Computed values

Crystal & Symmetry & System & Method & Remark & Result \\
\hline
rhombohedral PtFe$_4$ & R-3m & - & r2SCAN meta-GGA & - & E$_{form}$ -0.2 eV/atom \\
hexagonal AlTi$_3$P$_4$ & P6$_3$/mmc & - & r2SCAN+rVV10 & - & net magnetization 0.0 μB per atom \\
cubic Fe$_2$MnV$_3$C & Fd-3m & - & DFT (PBEsol) & - & E$_{form}$ -0.3 eV/atom \\
FeCrS3 & R3c & - & a study of an altermagnet's splitting in HSE06 (with r2SCAN's k-mesh correction) & from a coarse k-mesh & HSE06-calculated average altermagnetic (AM) splitting of opposite-spin bands 0.041 eV \\
trigonal Mn$_3$MoC$_2$ & P-3m1 & - & r2SCAN meta-GGA & - & E$_{form}$ -0.1 eV/atom \\
monoclinic YSe$_2$F & P2$_1$ & - & r2SCAN+rVV10 & - & E$_{form}$ -2.4 eV/atom \\
cubic AlB$_4$O$_6$N & F-43m & - & r2SCAN meta-GGA & - & shear modulus μ 209 GPa; Young's modulus (Y) 501 GPa \\
La2ScN3 & C2/m & - & r2SCAN meta-GGA & - & E$_{form}$ -1.7 eV/atom \\
Fe2Pd6B & Fm-3m & - & r2SCAN meta-GGA & - & net magnetization 0.0 μB per atom \\
CaCd7Al4As4S8 & Cm & - & r2SCAN+rVV10 & - & compression modulus 57 GPa \\
tetragonal Ca$_3$Li$_6$Rb$_2$B$_{24}$F$_8$ & P4/mmm & - & r2SCAN+rVV10 & - & net magnetization 0.0 μB per atom \\
monoclinic Co$_4$Cr$_2$P$_3$ & Pm & - & r2SCAN meta-GGA & - & net magnetization 0.0 μB per atom \\
Mn3Ir & P63/mmc & - & r2SCAN meta-GGA & - & net magnetization 1.0 μB per atom \\
monoclinic AlCoNa$_2$O$_4$ & P2/m & - & r2SCANh & - & E$_{form}$ -2.2 eV/atom \\
orthorhombic AlZnPO & Pca2$_1$ & - & r2SCAN+rVV10 & - & computed minimum direct band gap 0.98 eV \\
tetragonal MnV$_2$Ti$_5$C$_8$ & I4/mmm & double counting: fixed, bands: pbesol, kelvin: 600 & PBEsol+DMFT at 600 K with a fixed double counting & - & DMFT magnetic-ion character of the band-edge states (lesser of the two edge values, 0 if there is no gap or a broad band defines it) 0.00 % \\
Sc4AlN5 & P3m1 & - & r2SCAN meta-GGA & - & maximum local magnetic moment 0.27 μ_B; μ_0M_s 0.01 T; modulus of the electron spin polarization P(E$_F$) 45 %; energy of the lowest non-ferromagnetic order relative to the ferromagnetic state 4 meV per magnetic atom \\
trigonal Bi$_2$VLu & P-3m1 & - & r2SCAN+rVV10 & - & cell volume per atom 26 Å³ per atom \\
Cs3Cd2VS6 & C2/c & - & r2SCAN meta-GGA & - & net magnetization 0.0 μB per atom \\
monoclinic Au$_{10}$Zn$_3$F$_8$ & P2/m & NM calculation & r2SCAN meta-GGA & - & cell volume per atom 15 Å³ per atom \\
orthorhombic Al$_2$MgSe$_4$ & Pnma & - & r2SCAN+rVV10 & - & cell volume per atom 22 Å³ per atom \\
SrAlSbO4 & P21/c & - & r2SCAN meta-GGA & - & E$_{form}$ -2.6 eV/atom \\
monoclinic Pd$_6$NiSe$_4$ & P2$_1$ & - & r2SCAN meta-GGA & the magnetic order is undecided & net magnetization 0.0 μB per atom \\
trigonal BiPb$_8$Pd$_9$CoZr$_9$ & P31m & double counting: fixed, bands: r2scan, kelvin: 600 & r2SCAN+DMFT at 600 K with a fixed double counting & - & DMFT magnetic-ion character of the band-edge states (lesser of the two edge values, 0 if there is no gap or a broad band defines it) 0.00 % \\
monoclinic NbRuLi$_2$O$_6$ & Pc & - & r2SCAN meta-GGA & - & shear modulus μ 88 GPa; Young's modulus (Y) 216 GPa \\
monoclinic YPSe$_3$ & P2$_1$/c & - & r2SCAN+rVV10 & - & computed VBM–CBM gap 1.4 eV \\
monoclinic Nb$_5$Mg$_3$Ca & C2/m & - & r2SCAN meta-GGA & - & net magnetization 0.0 μB per atom \\
tetragonal silicon disulfide & - & - & r2SCAN meta-GGA & - & compression modulus 30 GPa \\
triclinic Fe$_{12}$MgLi$_{11}$Se$_{12}$S$_{12}$ & P1 & - & r2SCAN+rVV10 & - & maximum local magnetic moment 3.46 μ_B; μ_0M_s 0.01 T; modulus of the electron spin polarization P(E$_F$) 56 %; energy of the lowest non-ferromagnetic order relative to the ferromagnetic state -406 meV per magnetic atom \\
hexagonal Mn$_3$Ta$_2$Si & P6$_3$/mmc & - & r2SCAN meta-GGA & - & crystal density 11.39 g/cm³; cohesive energy per atom 5.39 eV/atom; density of states at the Fermi level 0.735 per eV per atom \\
trigonal NiBa$_2$C$_2$ & P-3m1 & - & r2SCAN meta-GGA & - & cell volume per atom 23 Å³ per atom \\
tetragonal RuSi$_2$ & P4/mmm & - & r2SCAN meta-GGA & - & crystal density 6.10 g/cm³; cohesive energy per atom 5.62 eV/atom; density of states at the Fermi level 0.246 per eV per atom \\